olivine-type Mg2SiS4 (Pnma) | HSE | calculated band gap: 4.03 eV
brownmillerite-type Al2Ca2O5 | evGW0 | calculated band gap: 6.70 eV
Ca2PH (R-3m, rhombohedral) | HSE | calculated band gap: 1.80 eV
Sc2GeSe (R-3m, rhombohedral) | HSE | calculated band gap: 0.00 eV
ZnSO4 (F-43m, cubic) | HSE | calculated band gap: 6.50 eV
LiAuSe2 (lithium gold selenide) (C2/m, monoclinic) | HSE | calculated band gap: 0.00 eV
Gd2Be2GeO7 (P-421m) | HSE | calculated band gap: 6.31 eV
ZnSiAsP (I2_12_12_1, orthorhombic) | HSE | calculated band gap: 1.79 eV
Ta3SiC (Pnma, orthorhombic) | r²SCAN | calculated band gap: 0.00 eV
Ba3MgO4 (barium magnesium oxide) (Amm2, orthorhombic) | HSE | calculated band gap: 2.81 eV
ScMn6GaGe5 (scandium manganese gallium germanide) (P-6m2, hexagonal) | r²SCAN | calculated band gap: 0.00 eV
MgSn2O5 (magnesium tin oxide) (Cmcm, orthorhombic) | evGW0 | calculated band gap: 4.65 eV